compound & symmetry & case & method & result \\
\hline
Nb$_5$AlSn$_2$ & I4/mcm, No. 140 & 119Sn Mössbauer resonance & r2SCAN meta-GGA & isomer shift against CaSnO3 or SnO2 (Sn) 1.56 mm/s; quadrupole splitting (Sn) -0.89 mm/s; field gradient Vzz (Sn) 10.7 ×10²¹ V/m²; field gradient's asymmetry (Sn) 0.01 \\
Cs$_2$NaBi & Cmcm, No. 63 & - & r2SCAN+rVV10 & quadrupole coupling size (Na) 7.56 MHz; highest NQR line (Na) 3.78 MHz; field gradient Vzz (Bi) 10.6 ×10²¹ V/m²; field gradient's asymmetry (Bi) 0.63; quadrupole coupling size (Bi) 108 MHz; highest NQR line (Bi) 17.4 MHz \\
Hf$_3$Zr$_3$CoAs$_2$ & P-62m, No. 189 & - & r2SCAN meta-GGA & permittivity at 633 nm (ε1) -0.22; permittivity at 633 nm (ε2) 21 \\
ordered Sc$_3$In$_{0.75}$Ga$_{0.25}$ & P4/mmm, No. 123 & - & r2SCAN meta-GGA & volume 22.7 Å³/atom \\
K$_3$CuO$_3$ & P-1, No. 2 & - & r2SCAN meta-GGA & energy above hull 0.0 meV/atom; cohesive energy 3.37 eV/atom; density 3.20 g/cm³ \\
MoTeSe & P-3m1 & - & r2SCAN+rVV10 & electron density of states mass 2.1 m_e; effective density of conduction states at 300 K 7.6e+19 per cm³; distance to the next conduction band 0.47 eV; hole mass 1.2 m_e; hole density of states mass 1.8 m_e; effective density of valence states at 300 K 5.9e+19 per cm³ \\
PmCrWO6 & P-31c & - & r2SCAN+U & electron mass (in the ab plane) 5.5 m_e; electron mass (along c) 1.9 m_e \\
MnCuZn$_2$ & P4/mmm, No. 123 & - & r2SCAN meta-GGA & mean Bader charge (Mn) 0.43 e; mean Bader charge (Cu) -0.19 e; mean Bader charge (Zn) -0.12 e \\
monoclinic Bi$_3$FeMo$_2$O$_{12}$ & - & - & r2SCAN+U shifted to the HSE06 gap & refractive index at long wavelengths 2.31; electronic permittivity 5.33; refractive index at 589 nm 2.41; birefringence at long wavelengths 0.094; birefringence at 589 nm 0.124; Abbe number 17 \\
TiNbPt$_{14}$ & P4/mmm, No. 123 & - & r2SCAN meta-GGA & nearest neighbours (Ti–Pt) 2.74 Å; nearest neighbours (Nb–Pt) 2.75 Å; nearest neighbours (Pt–Pt) 2.75 Å \\
HgAs & R-3m, No. 166 & - & r2SCAN+rVV10 & mean Bader charge (Hg) 0.00 e; mean Bader charge (As) 0.00 e \\
KTl$_2$VSe$_4$ & I-42m, No. 121 & - & r2SCAN+rVV10 & bulk modulus 25 GPa \\
Ag2BeGeO4 & I-4 & - & r2SCAN meta-GGA & electron mass (in the ab plane) 0.33 m_e; electron mass (along c) 0.36 m_e \\
Rb$_3$Cr$_2$Cl$_7$ & I4/mmm, No. 139 & - & r2SCAN+U+rVV10 & spin polarisation of current 100 % \\
LaVAs$_3$ & Pbcm, No. 57 & - & r2SCAN meta-GGA & resistivity times mean free path along worst axis 525 ×10⁻¹⁶ Ω m² \\
CsHgAsO$_4$ & P2$_1$/m, No. 11 & - & r2SCAN shifted to the HSE06 gap & onset of direct absorption at 1 per μm 3.85 eV; computed onset above band gap 0.60 eV; onset of direct absorption at 10 per μm 4.56 eV; direct absorption at 589 nm 0.00 per μm; efficiency of an ideal solar cell 0.5 μm thick by direct absorption 0.5 % \\
Rb$_2$ZrO$_3$ & Cmcm, No. 63 & - & r2SCAN meta-GGA & mean Bader charge (Rb) 0.84 e; mean Bader charge (Zr) 2.48 e; mean Bader charge (O) -1.39 e \\
Sr$_2$Pt$_3$CuGe$_4$ & P-4m2, No. 115 & - & r2SCAN meta-GGA & electrons per atom (filled shells, Pt 5d) 9.0; band centre from the Fermi level (filled shells, Pt 5d) -3.80 eV; electrons per atom (filled shells, Cu 3d) 9.7; band centre from the Fermi level (filled shells, Cu 3d) -3.20 eV; electrons per atom (filled shells, Ge 4s) 1.6; band centre from the Fermi level (filled shells, Ge 4s) -8.90 eV \\
C$_5$H$_7$Cl$_2$N$_5$ & Pnma, No. 62 & - & r2SCAN+rVV10 & electron mass (along c) 2.1 m_e; electron mass (along a) 2.2 m_e; electron mass (along b) 3.8 m_e \\
Mg$_3$Cu$_8$In & P3m1, No. 156 & - & r2SCAN meta-GGA & mean Bader basin volume (Mg) 6.0 Å³; mean Bader basin volume (Cu) 16.4 Å³; mean Bader basin volume (In) 20.3 Å³ \\
Sr$_2$Pd$_4$CuSb$_3$ & P-4m2, No. 115 & - & r2SCAN meta-GGA & interband ε2 (0.5 eV) 46; interband ε2 (0.75 eV) 25; interband ε2 (1 eV) 21; interband ε2 (1.25 eV) 14; interband ε2 (1.5 eV) 14; interband ε2 (2 eV) 12 \\
VTe3 & P21/c & - & r2SCAN+rVV10 & hole mass (at 6° from c) 5.2 m_e; hole mass (along b) 7.2 m_e; hole mass (at 6° from the normal to the bc plane) 15 m_e \\
Sr$_2$Pt$_3$Sn$_4$Ge & P-4m2, No. 115 & - & r2SCAN meta-GGA & unscreened plasma energy of free electrons 3.96 eV; least unscreened plasma energy over polarisations 2.28 eV; lowest plasmon 12.49 eV; plasmonic quality −ε1/ε2 at 633 nm 0.44; sunlight absorbed by an opaque piece 38 %; daylight through a 10 nm film 31 % \\
Rh$_2$Pd$_2$Pt$_3$ & C2/m, No. 12 & - & r2SCAN meta-GGA & elastic constant (C46) -4.5 GPa \\
V$_6$IrSb & Pm-3, No. 200 & - & r2SCAN meta-GGA & formation energy -0.34 eV/atom \\
TiPd$_6$Cu & P4/mmm, No. 123 & - & r2SCAN meta-GGA & formation energy -0.38 eV/atom \\
AgMnIn2Se4 & Fmm2 & - & r2SCAN+rVV10 & bulk modulus 42 GPa \\
V$_4$C$_3$ & Cmmm, No. 65 & - & r2SCAN meta-GGA & interband ε2 (3 eV) 13; interband ε2 (5 eV) 11 \\
Y$_3$Mg$_3$Ni$_2$ & C2/m, No. 12 & - & r2SCAN meta-GGA & resistivity times mean free path along worst axis 23.8 ×10⁻¹⁶ Ω m² \\
CaNiAs & P-6m2 & - & r2SCAN meta-GGA & mean Bader basin volume (Ca) 13.7 Å³; mean Bader basin volume (Ni) 18.1 Å³; mean Bader basin volume (As) 26.1 Å³ \\
SrPdCl6 & R-3m & - & r2SCAN+rVV10 & formation energy -1.43 eV/atom \\
Zn$_5$Ga$_3$ & Cmmm, No. 65 & - & r2SCAN meta-GGA & reflectance (450 nm) 88 %; reflectance (550 nm) 85 %; reflectance (633 nm) 82 %; reflectance (650 nm) 82 % \\